{"formula": "MoCoPt2", "sg": "I4/mmm", "xc": "r2SCAN", "net magnetic moment μ [μB per atom]": 0.10}
{"formula": "TaCo2B4", "sg": "Immm", "xc": "r2SCAN", "net magnetic moment μ [μB per atom]": 0.00}
{"formula": "CaAuSb", "sg": "F-43m", "xc": "r2SCAN+rVV10", "net magnetic moment μ [μB per atom]": 0.00}
{"formula": "NbNi3P3", "sg": "Pmmn", "xc": "r2SCAN+rVV10", "net magnetic moment μ [μB per atom]": 0.00}
{"formula": "YCo2GaO5", "sg": "P63/mmc", "xc": "r2SCAN", "net magnetic moment μ [μB per atom]": 0.00}
{"formula": "RhOCl", "sg": "P63mc", "xc": "r2SCAN", "net magnetic moment μ [μB per atom]": 0.00}
{"formula": "YPd4Ga3", "sg": "P63/mmc", "xc": "r2SCAN", "net magnetic moment μ [μB per atom]": 0.00}
{"formula": "Ni12OsTa7Te12", "sg": "P2/m", "xc": "r2SCAN+rVV10", "net magnetic moment μ [μB per atom]": 0.00}
{"formula": "η-Ta2N3", "sg": "Pnma", "xc": "r2SCAN", "net magnetic moment μ [μB per atom]": 0.00}
{"formula": "LiZnP", "sg": "F-43m", "xc": "r2SCAN", "net magnetic moment μ [μB per atom]": 0.00}
{"formula": "MgCrC2O6", "sg": "C2/c", "xc": "r2SCAN+U+rVV10", "net magnetic moment μ [μB per atom]": 0.00}
{"formula": "SnSe3", "sg": "P-3m1", "xc": "r2SCAN+rVV10", "net magnetic moment μ [μB per atom]": 0.00}
{"formula": "LiBe4P3", "sg": "Cmcm", "xc": "r2SCAN", "net magnetic moment μ [μB per atom]": 0.00}
{"formula": "TiRuTeO7", "sg": "P21/c", "xc": "r2SCAN", "net magnetic moment μ [μB per atom]": 0.00}
{"formula": "Bi2O3(SeO4)", "sg": "P21", "xc": "r2SCAN", "remark": "the magnetic order is undecided", "net magnetic moment μ [μB per atom]": 0.05}
{"formula": "NaLaMgWO6", "sg": "F-43m", "xc": "r2SCAN", "net magnetic moment μ [μB per atom]": 0.00}
{"formula": "W9O3N13", "sg": "Cm", "xc": "HSE06", "net magnetic moment μ [μB per atom]": 0.04}
{"formula": "Cu3InAlBi3", "sg": "P3m1", "xc": "r2SCAN+rVV10", "net magnetic moment μ [μB per atom]": 0.00}
{"formula": "Al3NTe3", "sg": "P63/m", "xc": "r2SCAN+rVV10", "net magnetic moment μ [μB per atom]": 0.00}
{"formula": "Y2Zr5O13", "sg": "P1", "xc": "r2SCAN", "net magnetic moment μ [μB per atom]": 0.00}
{"formula": "NiTiGeO5", "sg": "P-1", "xc": "r2SCAN+U", "net magnetic moment μ [μB per atom]": 0.00}
{"formula": "Y2ZnAs2Se", "sg": "I4/mmm", "xc": "r2SCAN+rVV10", "net magnetic moment μ [μB per atom]": 0.00}
{"formula": "MoMnSb2", "sg": "Cm", "xc": "r2SCAN+rVV10", "remark": "the magnetic order is undecided", "net magnetic moment μ [μB per atom]": 0.82}
{"formula": "Cs2EuO2", "sg": "P-1", "xc": "r2SCAN", "net magnetic moment μ [μB per atom]": 1.30}